DFT results

Sc4Nb20S41 (space group R3m); r2SCAN+rVV10; exfoliation energy 16.4 meV/Å^2
Mg8GaTe6Se3 (space group P1); G0W0 with spin-orbit coupling; calculated electronic band gap 1.57 eV
Fe5Pt4Au (space group P4/mmm); DFT (r2SCAN) (remark: the magnetic order is undecided); magnetic moment 1.74 μB per atom
Ca16Hf15TeO48 (space group P1); DFT (r2SCAN); bulk elastic modulus 158 GPa